Calculated properties

1. a C vacancy near the interface of SiO2 on the polar faces of 4H-SiC, 6.4 Å into the 4H-SiC from interface 1, the Si face, (0001), of 4H-SiC against SiO2, at a site bonded to 4 Si: HSE06 (remark: one site in one model; shallow levels aren't counted) lowest-formation-energy charge state with the Fermi level at the valence band edge of 4H-SiC 2 e, equilibrium charge state at EF = EC in 4H-SiC -2 e